First-principles data

| compound | system | theory | remark | mean distance d_avg of the 3 nearest atoms from the Sn site [Å] |
|---|---|---|---|---|
| SnSe | sheet, on the lattice of GeSe | PBE | doubtful | 2.875 |